According to r2SCAN, neutral interstitial O in tetragonal Sr₃Zr₂RuO₉ (space group P4/mmm) (30-atom cell) has a maximum atomic displacement in the host lattice of 0.333 angstrom.
According to r2SCAN, a neutral O interstitial in Y2Zn5Si (space group P21/m) (32-atom cell) has a maximum atomic displacement in the host lattice of 0.358 angstrom.
At the r2SCAN level, a neutral interstitial Ar atom in hexagonal Ca₅P₃H (space group P6₃/mcm) (36-atom cell) shows a maximum atomic displacement in the host lattice of 1.430 angstrom.
At the r2SCAN level, neutral antisite La on the Rh sublattice in tetragonal LaRhAl₅ (space group P4/mmm) (28-atom cell) shows a maximum atomic displacement in the host lattice of 2.346 angstrom.
According to r2SCAN, a neutral interstitial H atom in monoclinic MgZn₆O₇ (space group Cm) (28-atom cell) has a maximum atomic displacement in the host lattice of 0.390 angstrom.
At the r2SCAN+D3(BJ) level, neutral interstitial Br in trigonal mercury(II) bromide (space group P3̄m1) (27-atom cell) shows a maximum atomic displacement in the host lattice of 1.954 angstrom.
According to HSE06, neutral interstitial Br in rhombohedral Na₂CdSnBr₆ (space group R3) (30-atom cell) has a maximum atomic displacement in the host lattice of 1.317 angstrom.
At the r2SCAN level, a neutral Cu interstitial in Rb2PdN2O4Cl2 (space group Cmce) (44-atom cell) shows a maximum atomic displacement in the host lattice of 1.524 angstrom.
According to r2SCAN, a neutral interstitial O atom in trigonal CsScHgF₆ (space group P312) (27-atom cell) has a maximum atomic displacement in the host lattice of 1.289 angstrom.
At the r2SCAN+D3(BJ) level, a neutral Pt interstitial in HfNbPtS6 (space group P3m1) (36-atom cell) shows a maximum atomic displacement in the host lattice of 0.094 angstrom.
At the r2SCAN level, the neutral Ag vacancy (site 1 of 2) in orthorhombic Ba₅Ag₂Sn (space group Fmmm) (32-atom cell) shows a maximum atomic displacement in the host lattice of 0.101 angstrom.
According to r2SCAN, neutral interstitial Sb in hexagonal Nb₄GeC₂Sb (space group P6̄m2) (32-atom cell) has a maximum atomic displacement in the host lattice of 3.248 angstrom.
At the r2SCAN level, a neutral Co vacancy in LaCoAs2 (space group I4/mmm) (32-atom cell) (remark: doubtful: the cells may differ in a second way, such as a distortion that only some of them made, so their differences needn't come from the stated change) shows a maximum atomic displacement in the host lattice of 0.175 angstrom.
According to HSE06, the neutral S vacancy (site 3 of 3) in orthorhombic Ca₂SnS₄ (space group Ama2) (28-atom cell) has a maximum atomic displacement in the host lattice of 0.562 angstrom.
According to r2SCAN, a neutral interstitial C atom in trigonal CaPt₆B₂ (space group P3̄1m) (27-atom cell) has a maximum atomic displacement in the host lattice of 0.106 angstrom.
At the r2SCAN level, neutral interstitial S in tetragonal CaLa₅S₈ (space group I4̄) (28-atom cell) shows a maximum atomic displacement in the host lattice of 0.389 angstrom.
According to r2SCAN, a neutral H interstitial in Ge3C2 (space group Imm2) (30-atom cell) has a maximum atomic displacement in the host lattice of 0.482 angstrom.
According to HSE06, neutral interstitial Pd in orthorhombic K₂PdS₂ (space group Cmc2₁) (30-atom cell) has a maximum atomic displacement in the host lattice of 0.264 angstrom.
At the PBEsol level, the neutral S vacancy (4-fold site) in orthorhombic CaGaAlS₄ (space group Cmcm) (56-atom cell) shows a maximum atomic displacement in the host lattice of 0.521 angstrom.
According to r2SCAN, the neutral Hf vacancy in orthorhombic HfTi₂AlN (space group Cmcm) (30-atom cell) has a maximum atomic displacement in the host lattice of 0.100 angstrom.
According to PBEsol, neutral interstitial Cu in rhombohedral BaIrRhCu (space group R3m) (32-atom cell) has a maximum atomic displacement in the host lattice of 0.319 angstrom.
At the r2SCAN level, a neutral interstitial H atom in hexagonal SrAu₂In (space group P6₃/mmc) (32-atom cell) shows a maximum atomic displacement in the host lattice of 0.074 angstrom.
At the r2SCAN level, neutral interstitial Na in tetragonal Na₂FeGeS₄ (space group I4̄) (32-atom cell) shows a maximum atomic displacement in the host lattice of 1.470 angstrom.
At the PBEsol level, a neutral C interstitial in Mo2Cr3Fe (space group R-3m) (24-atom cell) shows a maximum atomic displacement in the host lattice of 0.564 angstrom.
At the r2SCAN level, a neutral interstitial C atom in tetragonal Y₂Sc₂Ge₂N (space group I4/mmm) (35-atom cell) shows a maximum atomic displacement in the host lattice of 0.127 angstrom.
According to r2SCAN, a neutral Cl interstitial in CsMnBiCl6 (space group P312) (27-atom cell) has a maximum atomic displacement in the host lattice of 1.073 angstrom.
According to r2SCAN, a neutral interstitial H atom in trigonal La₂Y₃LuO₉ (space group P3m1) (45-atom cell) has a maximum atomic displacement in the host lattice of 0.524 angstrom.
According to r2SCAN, a neutral interstitial H atom in monoclinic Y₆As₅Bi (space group C2/m) (36-atom cell) has a maximum atomic displacement in the host lattice of 0.188 angstrom.
At the r2SCAN level, a neutral interstitial O atom in orthorhombic Sr₂AgGeSi₂ (space group Fmmm) (24-atom cell) shows a maximum atomic displacement in the host lattice of 0.279 angstrom.
According to r2SCAN, neutral interstitial B in trigonal CaPt₃B (space group P3̄1m) (30-atom cell) has a maximum atomic displacement in the host lattice of 0.094 angstrom.
According to r2SCAN, a neutral interstitial H atom in monoclinic Pt₃In (space group C2/m) (32-atom cell) has a maximum atomic displacement in the host lattice of 0.042 angstrom.
According to r2SCAN, a neutral interstitial O atom in trigonal TiMo₂SiC₄ (space group P3m1) (32-atom cell) has a maximum atomic displacement in the host lattice of 0.521 angstrom.